formula	system	functional	remark	adiabatic EA [eV]
gaseous TeF4	name: tellurium tetrafluoride	PBE0-D3(BJ)//ωB97X-D3(BJ)	this method's mean absolute error is over its lab check's limit	2.14